DFT results

| Compound | Symmetry | Theory | Nearest neighbours (Ti–Cr) [Å] | Nearest neighbours (Cr–Cr) [Å] | Nearest neighbours (Cr–Ga) [Å] |
|---|---|---|---|---|---|
| TiCr₅Ga₂ | P4̄m2, no. 115 | DFT (r2SCAN) | 2.41 | 2.44 | 2.68 |